{"compound": "BaHfN2", "space_group": "R3m", "system": "(0001) biaxial strain, ε = -1.2%", "method": "PET-MAD-S 1.6+D3(BJ) (machine-learned potential)", "energy relative to the unstrained cell [meV/atom]": 3.551, "mean in-plane stress, positive in tension [GPa]": -2.494}
{"compound": "Mg2H2GeO5", "space_group": "Imm2", "system": "applied [010]–[001] shear of +1.5%", "method": "MACE-MPA-0 (machine-learned potential)", "energy relative to the unstrained cell [meV/atom]": 0.110, "shear stress [GPa]": 0.184}
{"compound": "SrPb3", "space_group": "Pm-3m", "system": "-3% (001) biaxial strain, out-of-plane dimension fixed", "method": "SevenNet-0 (machine-learned potential)", "energy relative to the unstrained cell [meV/atom]": 15.01, "mean in-plane stress, positive in tension [GPa]": -2.755}
{"compound": "Na2SO", "space_group": "P31m", "system": "+2% (0001) biaxial strain, out-of-plane dimension fixed", "method": "MACE-MPA-0 (machine-learned potential)", "energy relative to the unstrained cell [meV/atom]": 3.610, "mean in-plane stress, positive in tension [GPa]": 1.530}
{"compound": "Pb3S2Se", "space_group": "I4/mmm", "system": "(001) biaxial strain, ε = -0.5%", "method": "PET-OMat-S (machine-learned potential)", "energy relative to the unstrained cell [meV/atom]": 0.576, "mean in-plane stress, positive in tension [GPa]": -0.663}
{"compound": "Co3Ag2Cu", "space_group": "P3m1", "system": "-0.8% biaxial strain in the (0001) plane", "method": "EAM (force field)", "energy relative to the unstrained cell [meV/atom]": 1.348, "mean in-plane stress, positive in tension [GPa]": -2.031}
{"compound": "LiC6", "space_group": "P6/mmm", "system": "(0001) biaxial strain, ε = -3%", "method": "PET-OMAD-S (machine-learned potential)", "energy relative to the unstrained cell [meV/atom]": 53.88, "mean in-plane stress, positive in tension [GPa]": -36.51}
{"compound": "Sc4AlGaN6", "space_group": "C2/m", "system": "+2.4% (001) biaxial strain, out-of-plane dimension fixed", "method": "PET-OMat-S (machine-learned potential)", "energy relative to the unstrained cell [meV/atom]": 18.72, "mean in-plane stress, positive in tension [GPa]": 10.96}